According to DFT-LDA, rutile TiO2 with 3 Ti replaced by P and 1 by Li in a supercell of 16 formula units (lowest-energy arrangement identified, unstressed, P1, a ≤ b in the ideal rutile setting, single-domain constant-strain response at 0 K) (remark: the same calculation in r2SCAN+rVV10 missed its lab check; the rutile cell can't hold a distortion that may lower it; the cell is polar, so this may be a frozen ferroelectric's response; undoped rutile TiO2 comes out much too soft) has a lowest principal static permittivity of 36.9, a middle principal static permittivity of 50.8 and a highest principal static permittivity of 53.8.

At the DFT (PBEsol) level, perovskite-phase KTaO3 with Nb occupying 1 of the Ta sites in 8 formula units (monodomain R3m crystal, stress-free lattice, a ≤ b ≤ c in the pseudocubic frame, fixed-strain values at 0 K) (remark: the same calculation in r2SCAN+rVV10 missed its lab check; functionals disagree on whether it's polar; the soft mode is very sensitive to the pseudopotentials; the cell is polar, so this may be a frozen ferroelectric's response) shows a lowest principal static permittivity of 241, a middle principal static permittivity of 296 and a highest principal static permittivity of 296.

At the r²SCAN+rVV10 with PBEsol's Born charges and ε∞ level, rutile TiO2 with 2 In for Ti and 1 W for Ti in 16 formula units (lowest arrangement found, stress-free, space group P1, the ideal rutile cell's axes a ≤ b, single domain at 0 K and fixed strain) (remark: this method missed its lab check; the rutile cell can't hold a distortion that may lower it; undoped rutile TiO2 comes out much too soft) shows a lowest principal static permittivity of 58.6, a middle principal static permittivity of 133 and a highest principal static permittivity of 208.